Ti2Ta5V2Ge3C6 [P6_3/mmc, No. 194]; DFT-r2SCAN; misfit strain for the best symmetry-preserving match to 4H-SiC(0001): 1.6 %; MCIA on 4H-SiC(0001) (mismatch ≤ 2%): 8 Å²; in-plane strain for the best simple match to a 4H-SiC(0001) substrate without symmetry breaking: 1.6 %; strain ε of the best simple epitaxial fit to 4H-SiC(0001): 1.6 %